Compound & Space group & System & Functional & Remark & Result \\
\hline
SnSe & P21/m & - & EV93 & - & average electron effective mass 0.20 m0 \\
Sn7Ge2Si5 & Imm2 & As substituting for Sn (site 6 of 7), 1 in 14 & LDA & - & average DOS within approximately ±0.4 eV of the Fermi level 0.203 states/eV per atom \\
Sc$_6$Zn$_5$Si & Cmmm & - & PBEsol & - & mean atomic volume 17.8 Å3/atom \\
Al$_3$NP$_2$ & Imm2 & lead replacing aluminum (next to 2 N), 1 in 27 & PBEsol & - & ΔE$_{sub}$ 2.46 eV \\
RbBrF6 & R-3m & (11-20) surface, 3.9 Å film & TASK & - & E$_{vac}$ − E$_{VBM}$ 8.15 eV \\
D022 Pd$_3$In & - & cadmium replacing indium, 1 in 8 & r2SCAN & - & length of lattice vector a 4.124 Å; c-axis lattice parameter 7.513 Å; mean dopant-site bond length (CN = 12) 2.836 Å; relative change in mean atomic volume -0.076 % \\
Ta3W3B4 & C2 & - & HSE06 & - & average DOS within approximately ±0.4 eV of the Fermi level 0.258 states/eV per atom \\
Al$_4$PAsSb$_2$ & R3m & neutral antimony monovacancy (site 1 of 2), 32-atom cell & TPSS & doubtful: the moment doesn't fit the electron count, so bands are partly filled on this k-mesh & net spin magnetisation per cell 0.556 μ_B; largest on-site spin moment 0.037 μ_B \\
In$_3$P$_2$As & Cc & - & MACE-MPA-0 (machine-learned potential) & without LO-TO splitting & maximum zone-center phonon frequency (no LO-TO splitting) 313 cm-1 \\
(0001)-oriented Sr$_2$PtSn$_6$ surface & P$\bar{3}$m1 & 12.0 Å film & PBEsol & doubtful: the cells may differ in a second way, such as a distortion that only some of them made, so their differences needn't come from the stated change & E$_{vac}$ − E$_F$ 4.38 eV \\
Cu3Au-type Ni$_3$Sn & - & niobium replacing tin, 1 in 8 & r²SCAN+SOC & - & average DOS within approximately ±0.4 eV of the Fermi level 0.607 states/eV per atom \\
(10$\bar{1}$0)-oriented La$_3$Ir$_2$PtSn$_3$ surface & P$\bar{6}$2m & 13.0 Å film & r2SCAN & - & mean distance to the closest neighbouring atom 2.852 Å; height difference between the highest and lowest nuclei in the film 11.71 Å; min. internuclear distance 2.681 Å \\
Mo2C & P-31m & Mn substituting for Mo, 1 in 18 & r2SCAN & - & average DOS within approximately ±0.4 eV of the Fermi level 0.582 states/eV per atom; spin polarization P close to the Fermi level 3.43 %; net spin magnetisation per cell 3.349 μ_B; largest on-site spin moment 3.129 μ_B \\
Cd3Hg2Te5 & Cm & - & PBEsol & - & computed energy gap between occupied and unoccupied states 0.034 eV \\
Pt6AgIn & P4/mmm & Ni substituting for Ag, 1 in 4 & AM05 & doubtful: it includes the strain energy of another functional's geometry & ΔE$_{sub}$ -0.33 eV \\
(100)-oriented Mg$_3$WRh$_4$ surface & I4/mmm & 4.3 Å film & WC & doubtful & average DOS within approximately ±0.2 eV of the Fermi level 0.504 states/eV per atom \\
(110)-oriented MnRuNiAl surface & F$\bar{4}$3m & 4.1 Å film & r2SCAN & - & computed bandgap 0.00 eV \\
RbLiSnBr$_5$Cl & P1 & - & HSE06 & - & mixing energy relative to RbLiSnCl$_6$ and RbLiSnBr$_6$ in the P312 structure 0.229 meV per atom \\
(100)-oriented Pb$_4$CdTe$_5$ surface & C2/m & 7.7 Å film & HSE06 & - & surface energy σ 0.36 J/m2 \\
(001)-oriented Nb$_2$Co$_7$ surface & C2/m & 17.5 Å film & PBEsol+DMFT & - & largest long-lived d-shell local moment in the paramagnetic state 0.746 μ_B; highest instantaneous on-site magnetic moment of the d electrons 1.776 μ_B; mass enhancement m*/m 1.746 \\
AgCuZnGeTe$_4$ & I$\bar{4}$ & gold replacing silver, 1 in 4 & WC & doubtful: it includes the strain energy of another functional's geometry & ΔE$_{sub}$ 0.31 eV \\
BaPbAl$_4$O$_8$ & Pm & - & PBEsol & - & bulk elastic modulus 77 GPa \\
(101)-oriented MgLa$_2$P$_2$ surface & P4/mbm & 10.6 Å film & HSE06 & - & computed minimum vertical band gap 0.214 eV \\
(010)-oriented MnRh$_3$Pt surface & P2$_1$/m & 7.6 Å film & PBEsol & not the ground state & surface energy σ 2.62 J/m2 \\